{"compound": "a-In–Ga–Zn–O with cation ratio In:Ga:Zn = 2:1:3", "system": "In atom (bonded to 6 O; 3.58 Å from the defect) at interstitial H (charge -1; as H on metal; nearest metals In at 1.9 Å, In at 2.0 Å, In at 3.0 Å, Zn at 3.5 Å and Zn at 3.6 Å)", "method": "LAK on r2SCAN geometries", "remark": "such values missed their lab check, which had only other elements; a learned potential made the glass; usually not the lowest form at this charge; includes a lasting rearrangement of the glass", "¹¹⁵In C_Q [MHz]": 151}
{"compound": "amorphous In-Ga oxide (In:Ga = 3:1)", "system": "In atom (bonded to 5 O; to 6 O without the defect; 2.58 Å from the defect) at interstitial H (charge +1; as a hydroxyl; nearest metals Ga at 2.2 Å, In at 2.6 Å, In at 2.6 Å, In at 2.7 Å and In at 2.7 Å)", "method": "HSE06 on r2SCAN geometries", "remark": "such values missed their lab check, which had only other elements; a learned potential made the glass", "¹¹⁵In C_Q [MHz]": 296}
{"compound": "amorphous indium-zinc oxide (1:3 In:Zn)", "system": "In atom (with a share of the trapped electrons; neighbours O at 2.12, 2.17, 2.19 and 2.29 Å; nearest metal In at 2.88 Å; 2.2 Å from the defect) at an O vacancy holding one H (charge -1; as H on metal; the missing O was bonded to 2 In and 1 Zn; nearest metals Zn at 1.9 Å, In at 2.1 Å, In at 2.2 Å, Zn at 2.6 Å and Zn at 2.9 Å)", "method": "HSE06 on r2SCAN geometries", "remark": "such values missed their lab check, which had only other elements; a learned potential made the glass; it may ionize in a larger cell; metals trap two of the electrons, and in HSE06 such forms are almost never as stable as charge +1", "¹¹⁵In C_Q [MHz]": 180, "electric field gradient asymmetry parameter": 0.50}
{"compound": "a-In–Ga–Zn–O with cation ratio In:Ga:Zn = 4:1:1", "system": "In atom (bonded to 5 O; 3.82 Å from the defect) at an O vacancy holding one H (charge +1; as H on metal; the missing O was bonded to 4 In; nearest metals In at 2.1 Å, In at 2.2 Å, In at 2.3 Å, In at 2.8 Å and In at 3.8 Å)", "method": "LAK on r2SCAN geometries", "remark": "such values missed their lab check, which had only other elements; a learned potential made the glass", "¹¹⁵In C_Q [MHz]": 265}